## AlZrGe (P-62m)
rSCAN results
formation energy from the elements: -0.51 eV atom⁻¹

## Ga2AlN3 (P31m)
r²SCAN results
formation energy from the elements: -0.98 eV atom⁻¹

## Zn3Be3Se5Te (P3m1)
PET-OMAD-S (machine-learned potential) results
formation energy from the elements: -0.62 eV atom⁻¹

## Sc3Si (Pm-3m)
mBEEF results
formation energy from the elements: -0.30 eV atom⁻¹

## SnMgO3 (P21/m)
GGA-PBEsol results
formation energy from the elements: -2.10 eV atom⁻¹

## LiZr2S4 (P2/m)
GGA-PBEsol results
formation energy from the elements: -1.64 eV atom⁻¹

## IrLaP (I41md)
r²SCAN+rVV10 results
formation energy from the elements: -1.31 eV atom⁻¹

## GaTiSr2N (P4/mmm)
HSE results
remark: doubtful: it includes the strain energy of another functional's geometry
formation energy from the elements: -0.58 eV atom⁻¹

## Al2Zn2CaSe6 (P1)
MS1 results
remark: doubtful: it includes the strain energy of another functional's geometry
formation energy from the elements: -0.99 eV atom⁻¹

## Ta3Si (Pm-3m)
rSCAN results
remark: doubtful: it includes the strain energy of another functional's geometry
formation energy from the elements: -0.18 eV atom⁻¹
experiment: Ta3Si (P42/n): formation enthalpy = -154 kJ/mol (298 K)

## CdSiAsP (I212121)
MACE-MPA-0 (machine-learned potential) results
formation energy from the elements: -0.17 eV atom⁻¹

## AlScGe (Cmcm)
r²SCAN results
formation energy from the elements: -0.65 eV atom⁻¹

## SrMgCu2Cd2 (P-3m1)
HSE results
formation energy from the elements: -0.14 eV atom⁻¹

## L12 Pd3Cr
GGA-PBEsol results
formation energy from the elements: -0.06 eV atom⁻¹

## Hf3N4 (C2/m)
optB86b-vdW results
remark: doubtful: it includes the strain energy of another functional's geometry
formation energy from the elements: -1.88 eV atom⁻¹

## Zr2S3Se (P3m1)
rev-vdW-DF2 results
formation energy from the elements: -1.46 eV atom⁻¹

## Cd2BN2Cl (C2/c)
optB88-vdW results
formation energy from the elements: -0.72 eV atom⁻¹

## GaIn3Te4I4 (P1)
HSE06+D3(BJ) results
formation energy from the elements: -0.62 eV atom⁻¹

## calcium ferrite-type CaAl2O4 (Pnma)
optB86b-vdW results
remark: doubtful: it includes the strain energy of another functional's geometry
formation energy from the elements: -3.30 eV atom⁻¹
experiment: CaAl2O4 (amorphous): formation enthalpy = -545 kcal/mol (298 K, glass)

## Ca4B2O6BrCl (P3m1)
GGA-PBEsol results
formation energy from the elements: -2.81 eV atom⁻¹

## ZrMoSe4 (C2/m)
optB86b-vdW results
remark: doubtful: it includes the strain energy of another functional's geometry
formation energy from the elements: -0.80 eV atom⁻¹

## MoReS3Se (P3m1)
DFT-LDA results
remark: doubtful: it includes the strain energy of another functional's geometry
formation energy from the elements: -0.70 eV atom⁻¹

## Zn4Al (Cmmm)
HSE results
formation energy from the elements: 0.11 eV atom⁻¹

## AlB4P5 (R3m)
HSE results
remark: doubtful: it includes the strain energy of another functional's geometry
formation energy from the elements: -0.35 eV atom⁻¹